Compound, Symmetry, Case, Functional, Remark, Result
"SiH₃I on Ni-terminated δ-Ni₂Si(100), indexed with b < a < c", -, -, rev-vdW-DF2, -, "shortest Si-Ni distance (adsorbate Si, surface Ni) 2.20 Å; shortest H-Ni distance (adsorbate H, surface Ni) 1.56 Å; shortest I-Ni distance (adsorbate I, surface Ni) 2.60 Å; maximum Si-H bond length within the adsorbate 1.79 Å; intramolecular Si–I bond length of the adsorbed species 2.66 Å"
t-zirconia, -, "Feᵢ, using elemental reference phases for the atomic chemical potentials", hybrid DFT (HSE06), a lower state may be missing; a hybrid suits this metal reservoir poorly; not checked against measurements, E_form at the VBM (q = 0) 4.25 eV
zero-bias MIM junction of FE Hf₀.₅Zr₀.₅O₂(001) (Pca2_1) with W(110) on both sides, -, "4 cation planes thick, ordered alloy, bcc W strained to fit the film, abrupt single-domain model, polarization counted from cubic fluorite, at the interface that the polarization points toward", r²SCAN+rVV10, not checked against measurements, areal density of O(film)–W(electrode) contacts 8.8 per nm²; shortest distance from a film oxygen atom to an electrode tungsten atom 2.03 Å; mean contact distance d(O_film–W_electrode) 2.10 Å; areal density of Zr(film)–W(electrode) contacts 15.1 per nm²; shortest distance from a film zirconium atom to an electrode tungsten atom 2.81 Å; mean contact distance d(Zr_film–W_electrode) 3.25 Å
reaction Ru(Me-amd)2(CO)2(g) + 6 Al(CH3CH(CH2)CH3)3(g) → RuAl6(s) + 6 CH3CH(CH3)CH3(g) + 25/2 CH3C(CH2)CH3(g) + 2 CH3CHNCH3(g) + 2 CO(g) + 2 NH3(g), -, "Me-amd: N,N'-dimethylacetamidinate", ωB97M(2) with measured sublimation enthalpies and rev-vdW-DF2's formation energy of the solid, the same calculation in ωB97M-V missed its lab check, reaction enthalpy ΔH at T = 298 K 2.76 eV
CCHCHCHCH ring adsorbed on W(110), -, -, optB88-vdW//rev-vdW-DF2, the same calculation in rev-vdW-DF2 missed its lab check, formation energy referenced to gas-phase CH₄ and H₂ 4.13 eV
HfNi₄As₂, No. 136, r2SCAN-relaxed structure, LAK, -, average carrier speed at the Fermi level 2.90 ×10⁵ m/s
copper, No. 225, "under uniaxial strain perpendicular to (110), in-plane lattice parameters fixed", DFT (r2SCAN), past the first instability in r2SCAN, deformation energy ΔE at 15% strain in tension 129.4 meV per atom; deformation energy ΔE at 18% strain in tension 171.0 meV per atom; deformation energy ΔE at 21% strain in tension 214.8 meV per atom; deformation energy ΔE at 24% strain in tension 260.0 meV per atom; deformation energy ΔE at 27% strain in tension 306.0 meV per atom; deformation energy ΔE at 30% strain in tension 352.7 meV per atom
amorphous InGaZnO₄ with a low mass density of 5.53 g cm⁻³, -, "In atom (neighbours O at 2.06, 2.08, 2.18 and 2.25 Å; nearest metal In at 3.05 Å; 1.88 Å from the defect) at an O vacancy (charge +1; the missing O was bonded to 2 In and 1 Ga; nearest metals In at 1.9 Å, In at 2.2 Å, Ga at 2.9 Å, Ga at 3.2 Å and Zn at 3.2 Å)", HSE06 on r²SCAN geometries, a learned potential made the glass; this form is never the stable one in HSE06, integrated s spin density within the atom's PAW sphere 0.062 electrons; p component of the local spin magnetization in the PAW sphere 0.062 electrons; net spin of d character in the atom's projector augmented-wave sphere 0.012 electrons
Gd in place of Hf paired with a vacancy of O at the 180° domain wall on (010) in polar orthorhombic (Pca21) Hf0.5Zr0.5O2, -, "with the tetragonal pattern kept and the polar layers in register, cations ordered in planes that alternate along c, charge +1, defect at (0, 0, 0) and (0.25, -0.25, 0.25) of the non-polar parent's cell, 3-fold O site, one defect per 53 Å² of wall", HSE06 on r²SCAN+rVV10 geometries, "not checked against measurements; uncorrected for its images' field, which can attract the wall", abs(ΔE) between the two domains 0.084 eV
gaseous Cu(nacnac)(CO)⁺, -, "doublet, cation of: carbonyl(N,N'-dimethyl-2,4-pentanediiminato)copper", ωB97X-D3(BJ), -, energy of zero-point vibrations 5.487 eV
"antipolar orthorhombic (Pbca) ZrO2 with Y on 12.5% of the cation sites and compensating vacancies on 3.12% of the O sites, with the dopants clustered on neighbouring sites", -, "Zr₂₈Y₄O₆₂ periodic cell, no epitaxial constraint, relaxed lattice", r²SCAN+rVV10, -, ECN of Y 6.4; mean bond length at Y sites 2.271 Å; ECN of Zr 6.6; mean bond length at Zr sites 2.141 Å; ECN of O 3.4; mean bond length at O sites 2.152 Å
gaseous SnMe2F2, -, name: difluorodimethyltin, ωB97M-V without VV10//ωB97X-D3(BJ), -, electric dipole moment 4.31 D
an O vacancy with added 2 F near the interface of amorphous Al2O3 on amorphous InGaZnO4, -, 0.4 Å into the amorphous Al2O3 from interface 2, hybrid DFT (HSE06), one site in one model; includes a wider rearrangement of the stack; an unsure charge correction; a lower structure may be missing; not checked against measurements, "binding energy against dissociation into 2 free F atoms (positive = bound), at E_F = E_V of amorphous InGaZnO₄ 3.98 eV; energy required to remove 2 F as free atoms, with E_F at the mid-gap of amorphous InGaZnO₄ 6.60 eV; binding energy against dissociation into 2 free F atoms (positive = bound), at E_F = E_C of amorphous InGaZnO₄ 9.22 eV"
tetragonal tungsten disilicide, No. 139, -, r²SCAN + Boltzmann transport with electron-phonon scattering, this method missed its lab check on Hall coefficients for a constant mean free path, "low-field Hall coefficient R_0 for H ∥ a at T = 295 K -4.85 ×10⁻¹⁰ m³/C; R_H (ordinary, B → 0, B ∥ c, T = 295 K, negative if electron-like) 40.6 ×10⁻¹⁰ m³/C; orientationally averaged weak-field ordinary Hall coefficient at 295 K 10.3 ×10⁻¹⁰ m³/C; phonon-limited μ_H at 295 K (from directional averages) 95 cm²/Vs"
"initially bare Si0.5Ge0.5(100), with buckled dimers (p(2×2)), after adsorbing 6.5 HF per nm²", -, "removal of one surface atom as GeH2(g), cell area 1.23 nm²", RPBE//r²SCAN+rVV10, "not checked against measurements; a rebuilt layer, which a real surface needn't reach; an upper bound; one random arrangement of the alloy", "energy of removal at the most favourable site found, using surface ligands where any are needed 1.93 eV"
"SiH(NMe2)3 adsorbed on bare cubic TaN(100), distorted", -, "adsorbed as the whole molecule, 0.65 per square nanometre", r²SCAN+rVV10, "the thin slab distorts; the surface is metastable, as it has a lower form", surface preparation energy (distortion to the adsorption geometry) 0.49 eV; adsorbate preparation energy 3.50 eV; interaction energy of the strained adsorbate and surface in the distortion/interaction analysis -6.47 eV; nonlocal dispersion contribution to the adsorption energy -0.96 eV